Calculated properties

amorphous InGaZnO4 of low density (4.75 g/cm³), O atom (neighbours Ga at 1.84 Å (which has 4 O), Ga at 1.90 Å (4 O), In at 2.11 Å (4 O); 2.3 Å from the defect) at an O vacancy (charge +2; the missing O was bonded to 1 In and 2 Ga; nearest metals In at 2.5 Å, Ga at 2.6 Å, Ga at 2.8 Å, Zn at 3.3 Å and Zn at 3.3 Å), 1 eV broadening, energy scale calibrated to ZnO's measured peak / r²SCAN with half a core hole (remark: not checked against measurements; a learned potential made the glass) / peak absorption cross section at the oxygen K edge (1st peak out of 2) 1.11 Mb / cross section at the 2nd of 2 maxima in the O K-edge NEXAFS 1.14 Mb